DFT results

HSE06 run on C dangling bond (backed by three C, a C on a Si site of the top layer) with P in place of the C near the interface of SiO2 on the polar faces of 4H-SiC (model 4), depth 1.1 Å in the 4H-SiC, SiO2 on Si-face (0001), interface 1 (remark: one site in one model; not checked against measurements) finished: passivation reaction energy (negative if exothermic) exchanging atoms with black P and graphite (Fermi level at mid-gap of 4H-SiC) = -2.78 eV